Computed values

Task: estimate the B3LYP-D4/C-PCM result for Zn-O bond cleavage in Zn(OH)(H2O)2-OZn(OH)(H2O)2 (a cluster model for In, Ga, Zn or Sn oxides such as IGZO or ITO) by aqueous HF (3 added explicit waters, c(etchant) = 1 mol/L, via initial addition of the new group to the metal) (remark: this method missed its lab check; the metal has fewer neighbors than in many solids, so may react far more easily than its film; the metal may hold too few waters; ωB97M-V's barriers on metals are below measured ones; forms with a further bridge, which can be much lower, were left out).
Answer: free-energy increase ΔG at 25 °C between the two states identified by ωB97M-V as setting the barrier 26.3 kJ mol⁻¹

Task: estimate the PBEsol ΔSCF on r²SCAN+rVV10 geometries result for a C atom (in CO; bonded to O, and to W of the surface) of the adsorbed product of the step W(CO)5* → W(CO)4* + CO* (earlier: W(CO)6 dissociates at its bond to CO) on adsorbate-free W(110) (surface concentration Γ = 0.88 nm⁻²) (remark: its lab check passed, but had no case like this; the product may have lower forms).
Answer: C 1s binding energy (referenced to the Fermi level, calibrated to one measured line) 285.37 eV

Q: What does PBEsol + Kubo-Greenwood give for a random distribution of Hf on the Al sublattice of nickel monoaluminide (Pm-3m, no. 221) (11.8 defects per 100 lattice sites, i.e. 24% of the Al sublattice, static lattice, directionally averaged) (remark: not fully relaxed)?
A: The electrical resistivity in the T → 0 limit is 75.0 μΩ-cm and the ratio of residual resistivity ρ0 to defect content is 6.4 μΩ cm per % of sites.

Q: What does r²SCAN+rVV10 give for wurtzite GaN with Be on 25% of the cation sites and Si on 25% of the cation sites (stress-free, one quasi-random Ga24Be12Si12N48 cell, uniform polarization reversal through the layered hexagonal structure) (remark: this method missed its lab check; real films switch at far lower fields)?
A: The intrinsic coercive field for forward switching, from the steepest slope of the energy path is 42.5 MV/cm and the backward-switching intrinsic Ec, from the steepest gradient of the energy–polarization path is 43.3 MV/cm.

Q: What does r²SCAN+rVV10 give for Fe5 cluster on Ti(0001) (adsorbed without reacting with the surface) (remark: this method missed its lab check; a larger cell may hold a lower, longer shape; the slab's magnetism may be an artefact; its magnetic state differs between methods)?
A: The heaped or upright minus flat-lying energy difference is 1.65 eV.

Task: estimate the rev-vdW-DF2 result for an ordered monolayer of the amine C12H27N (R-NH2 → RNH2*, R = dodecyl) on bare Au(111) substrate (3.92 molecules per square nanometre, with 2 in the computational cell) (remark: this kind of calculation missed its lab check; such tilts were far too large; without the herringbone reconstruction).
Answer: avg. tail tilt vs. surface normal 49 °

Task: estimate the DD-r²SCAN + one-dimensional multiphonon theory with HSE06 coupling result for the vacancy–zinc complex (V(Ga)–Zn(Ga)) in IGZO (P2/m, no. 10) (cation-ordered structure, total magnetic moment 1 μB for q = -1 and 0 μB for q = -2) (remark: one charge is never the lowest (negative U); the spin is unsure; the pair isn't bound at some charges; one vibration describes it poorly; from an extrapolated curve; other routes probably dominate; such values missed their lab check badly, and real capture can be far faster).
Answer: direct multiphonon hole capture cross-section at room temperature, charge state -2 2.6e-17 cm²

Task: estimate the DFT-r2SCAN result for the tantalum–lanthanum complex (Ta(Hf)–La(Hf)) in HZO (Pc, no. 7) (polar orthorhombic phase, Hf and Zr in alternate (001) planes, charge -2, atom: Ta with 7 O at 1.99 to 2.46 Å, part of the defect) (remark: the ground state's spin is unsure).
Answer: ground-state q_Bader(Ta) 2.33 e

Q: What does DFT-r2SCAN give for the hydrogen–selenium complex (H(i)–Se(S)) in 2H-molybdenum disulphide (2H polytype, at the measured lattice, charge +1, C3v symmetry, atom: the defect's H, with 1 S as neighbours)?
A: The highest single-atom vibrational wavenumber with all other atoms frozen is 2422 cm-1, the second-highest vibrational wavenumber from the single-atom partial Hessian (all other atoms frozen) is 494 cm-1 and the Einstein wavenumber along the softest principal axis (all other atoms fixed) is 481 cm-1.

Task: estimate the r²SCAN with semicore states result for an In atom (bonded to 4 O at 2.04 to 2.15 Å) in a-InGaZnO (In:Ga:Zn = 2:1:2) (no defects, quench #7) (remark: such values missed their lab check, which had only other elements; a learned potential made the glass).
Answer: ¹¹⁵In C_Q 274 MHz

Q: What does RPBE//rev-vdW-DF2 give for Hf(MeCp)(CH3) adsorbed on Si-terminated HfSi(210) (axes b < c < a) (remark: the same calculation in rev-vdW-DF2 missed its lab check)?
A: The formation energy relative to Hf(s), CH4(g) and H2(g) is 6.38 eV.

Task: estimate the HSE06//r²SCAN+rVV10 result for the removal of one surface atom as H2O(g) on rearranged form of bare monoclinic HfO2(001), after adsorbing 8.5 HBr per nm² (1.05 nm² cell) (remark: not checked against measurements; a rebuilt layer, which a real surface needn't reach; an upper bound).
Answer: removal energy at the easiest site found, with any ligands taken from the surface 1.03 eV